Calculated properties

Ag3PtLa2 [Pmm2]
functional: r2SCAN meta-GGA
interband ε2 at 3 eV: 9.0
interband ε2 at 5 eV: 5.8

PtNi3CaB [P6/mmm]
functional: r2SCAN meta-GGA
interband ε2 at 0.5 eV: 53
interband ε2 at 0.75 eV: 54
interband ε2 at 1 eV: 39
interband ε2 at 1.25 eV: 30
interband ε2 at 1.5 eV: 21
interband ε2 at 2 eV: 19

CuPdSe2 [P-1]
functional: r2SCAN meta-GGA
interband ε2 at 3 eV: 7.5
interband ε2 at 5 eV: 6.7

Al3ZnPd [Cmce]
functional: r2SCAN meta-GGA
interband ε2 at 3 eV: 14
interband ε2 at 5 eV: 4.2

Hf2ZrAg [P4/mmm]
functional: r2SCAN meta-GGA
interband ε2 at 0.5 eV: 76
interband ε2 at 0.75 eV: 47
interband ε2 at 1 eV: 40
interband ε2 at 1.25 eV: 32
interband ε2 at 1.5 eV: 32
interband ε2 at 2 eV: 26

GdHg3 [P63/mmc]
functional: r2SCAN meta-GGA
interband ε2 at 3 eV: 11
interband ε2 at 5 eV: 4.9

SnIr4Si3 [Pm]
functional: r2SCAN meta-GGA
interband ε2 at 0.5 eV: 33
interband ε2 at 0.75 eV: 18
interband ε2 at 1 eV: 11
interband ε2 at 1.25 eV: 10
interband ε2 at 1.5 eV: 8.6
interband ε2 at 2 eV: 13

W2Ta [I4/mmm]
functional: r2SCAN meta-GGA
interband ε2 at 0.5 eV: 30
interband ε2 at 0.75 eV: 41
interband ε2 at 1 eV: 39
interband ε2 at 1.25 eV: 32
interband ε2 at 1.5 eV: 28
interband ε2 at 2 eV: 22

Zr3Rh4Ge4 [Immm]
functional: r2SCAN meta-GGA
interband ε2 at 3 eV: 15
interband ε2 at 5 eV: 9.9

Zn5Au5Pd2 [C2/m]
functional: r2SCAN meta-GGA
interband ε2 at 0.5 eV: 125
interband ε2 at 0.75 eV: 56
interband ε2 at 1 eV: 29
interband ε2 at 1.25 eV: 21
interband ε2 at 1.5 eV: 14
interband ε2 at 2 eV: 6.4

MgSrSb2 [P4/nmm]
functional: r2SCAN+rVV10
interband ε2 at 0.5 eV: 1.7
interband ε2 at 0.75 eV: 12
interband ε2 at 1 eV: 3.7
interband ε2 at 1.25 eV: 1.9
interband ε2 at 1.5 eV: 1.7
interband ε2 at 2 eV: 2.4

AlZrRh2 [P4/mmm]
functional: r2SCAN meta-GGA
interband ε2 at 0.5 eV: 29
interband ε2 at 0.75 eV: 25
interband ε2 at 1 eV: 27
interband ε2 at 1.25 eV: 22
interband ε2 at 1.5 eV: 18
interband ε2 at 2 eV: 19